According to HSE06 (relaxed in HSE06), an intact H2 molecule in the interstitial space of amorphous In–Ga–Zn oxide (In/Ga/Zn = 4/2/3) (mean over sites beside voids) (remark: a learned potential made the glass; not checked against measurements) has an E_mig of the lowest-barrier single jump of H2 at q = 0 of 1.32 eV.